Computed values

crystal; case; functional; remark; Gibbs free energy of activation ΔG‡ at 25 °C for the greatest climb from the reactants or any previously reached minimum [kJ/mol]
Si–Si cleavage step in silicon wet etching by aqueous HF₂⁻ with NH₄⁺ (cluster model SiHF₂-SiH₃); 3 additional explicit water molecules, 1 M preassociated etchant, alternative associative pathway, not the lowest path found; PBE0-D3(BJ)/SMD//B3LYP-D4; this method missed its lab check; 70.7